Simulation summary

We ran r2SCAN on HSE06 geometries on Cu_Si in α-quartz SiO₂ (charge 0, spin 3/2, about C2 symmetry, nucleus: O with 1 Si at 1.63 Å and 1 Cu at 1.78 Å, 1.78 Å from the atom with the most spin, mean of 2 alike) and found that its quadrupole coupling eQVzz/h of ¹⁷O is -5.40 MHz and its net spin on the atom (in its Voronoi cell) is 0.405 electrons.

We ran r2SCAN on HSE06 geometries on Oᵢ in HfO₂ [#29] (charge -1, spin 1/2, about C1 symmetry, nucleus: O with 3 Hf at 2.05 to 2.14 Å, 2.48 Å from the atom with the most spin) (remark: this charge is never the stable one; the electron may be partly the host's own) and found that its quadrupole coupling eQVzz/h of ¹⁷O is 1.81 MHz and its net spin on the atom (in its Voronoi cell) is 0.035 electrons.

We ran r2SCAN on HSE06 geometries on the (V_O + Mg_Al) complex in corundum (Al₂O₃) (charge 0, spin 1/2, about C1 symmetry, nucleus: O with 4 Al at 1.88 to 1.96 Å, 4.2 Å from the atom with the most spin) and found that its quadrupole coupling eQVzz/h of ¹⁷O is 2.68 MHz and its net spin on the atom (in its Voronoi cell) is 0.040 electrons.